Computed values

Formula & Space group & Method & B$_0$ [GPa] \\
\hline
Mo4 Nb3 Ta1 & Pmmm, #47 & hybrid DFT (HSE06) & 239 \\
Br6 Cs1 Li4 Rb1 & C2/m, #12 & DFT-PBEsol & 20 \\
Be2Al2Si2P5N & P1 & PET-OMat-S+D3(BJ) (machine-learned potential) & 103 \\
Ga2 O1 Sc6 & Fm$\bar{3}$m, #225 & DFT-PBEsol & 87 \\